Simulation summary

At the r2SCAN meta-GGA level, YGeF$_{7}$ (space group P2$_{1}$, No. 4) (remark: without LO-TO splitting) shows a highest phonon wavenumber at q = 0 (without LO–TO splitting) of 682 cm-1.
At the r²SCAN+rVV10 level, Cs2LiVS4 (space group Fddd) shows a r.m.s. amplitude of vibration of vanadium parallel to the a axis at 298 K of 0.108 Å, an rms displacement u$_{rms}$ of V along [010] at T = 298 K of 0.136 Å, a root mean square atomic displacement (V, ∥ c, 298 K) of 0.140 Å, a r.m.s. amplitude of vibration of sulfur parallel to the a axis at 298 K of 0.135 Å, an rms displacement u$_{rms}$ of S along [010] at T = 298 K of 0.168 Å and a root mean square atomic displacement (S, ∥ c, 298 K) of 0.167 Å.